DFT results

Zr$_2$CN (#141) by r2SCAN => modulus of elasticity in shear 184 GPa, Young's modulus 442 GPa
BaZrCl$_6$ (#148) by DD-r2SCANH with spin-orbit coupling => calculated band gap 6.50 eV
TlAgGeTe$_3$ (#124) by r2SCAN => K$_0$ 17 GPa
NaCdSb (#61), start: HSE06 by G0W0@HSE06 (with r2SCAN's spin-orbit coupling added) => lowest direct QP gap from one-shot GW on HSE06 with spin-orbit interaction included 0.28 eV, excess of the smallest direct quasiparticle bandgap over the fundamental one in one-shot GW from HSE06, with spin–orbit interaction 0.00 eV